At the DFT (r2SCAN) level, the Be_Si–P_C pair in 4H-silicon carbide (4H, Q = +1, Si–C bonds of 1.89–1.90 Å (4 bonds) at the Si site and 1.89 Å (4 bonds) at the C site) (remark: such values missed their lab check; the ground state's spin is unsure; the frozen core may make Si's shifts 10 to 20% too large) shows an initial-state Si 2p core-level shift (CLS, binding-energy scale) from pristine bulk for one atom in the shell 3.6 Å from the defect center, higher in value of the shell's 2 site classes of 0.44 eV.